DFT results

| compound | symmetry | case | functional | DOS near EF (about ±0.4 eV) [states/eV per atom] | spin polarisation in the vicinity of the Fermi level [%] | total magnetic moment per cell [Bohr magnetons] | maximum spin magnetic moment on a single atom [Bohr magnetons] |
|---|---|---|---|---|---|---|---|
| yttrium bismuth oxide (Y2BiO2) | #139 | Cr replacing Bi, substituted fraction x = 1/5 | DFT (LDA) | 0.143 | 28.96 | 3.996 | 3.772 |